| Crystal | Symmetry | Functional | Free path beyond which half of the heat is carried at 300 K by the Boltzmann equation in r2SCAN+U [nm] | Share of the heat-carrying phonons' scattering that is by four-phonon collisions at 300 K by the Boltzmann equation in r2SCAN+U [%] |
|---|---|---|---|---|
| GdMoO₄Cl | C2/m, monoclinic | r²SCAN+U | 14.7 | 21.9 |
| SrCu(PO₄)F | P2₁2₁2₁, orthorhombic | r²SCAN+U | 6.7 | 15.3 |